DFT results

Q: What does PBEsol give for a suspended (0001)-oriented film, 0.79 nm in thickness, of Co (#194) (4-atomic-layer slab, ordered H adsorption on the top side at a coverage of 9.6 × 10¹⁴ atoms/cm²)?
A: The height of H above the film's highest atom is 0.94 Å and the shortest distance from adsorbed H to Co is 1.69 Å.

Q: What does PBEsol on HSE06 geometries give for the N(O)–Ga(Mg) center in B1 MgO (charge -1, spin 1/2, about C4v symmetry, nucleus: O with 5 Mg at 2.02 to 2.11 Å and 1 Ga at 2.22 Å, 2.22 Å from the atom with the most spin, mean of 4 alike) (remark: this charge is never the stable one)?
A: The isotropic ¹⁷O hyperfine coupling a is -91.9 MHz, the axial ¹⁷O hyperfine coupling b (A∥ = a + 2b) is -7.15 MHz, the quadrupole coupling eQVzz/h of ¹⁷O is -0.95 MHz and the net spin on the atom (in its Voronoi cell) is 0.057 electrons.

Q: What does optB88-vdW//rev-vdW-DF2 give for H2O2 on the (111) surface of iridium precovered with 2.9 CH2CHCH2 species per nm² (A = 1.03 nm²) (remark: the same calculation in rev-vdW-DF2 missed its lab check on clean surfaces)?
A: The adsorption energy (negative if bound) is -0.63 eV.

Task: estimate the transition-state theory on r²SCAN+rVV10 result for the reaction O-H* + B(OiPr)3 → O-B(OiPr)2* + iPrOH (first ligand exchange) on hydroxylated α-Al2O3(0001) with 15.3 bridging OH per nm² (simulation cell of area 1.37 nm²) (remark: this method missed its lab check on barriers; a higher saddle may lie on the way; a lower path may exist).
Answer: log10 of the rate constant of crossing the barrier in s⁻¹ (from the adsorbed state, 100 °C) -4.6, log10 of the rate constant of crossing the barrier in s⁻¹ (from the adsorbed state, 200 °C) -0.9, log10 of the rate constant of crossing the barrier in s⁻¹ (from the adsorbed state, 300 °C) 1.5 and log10 of the rate constant of crossing the barrier in s⁻¹ (from the adsorbed state, 400 °C) 3.2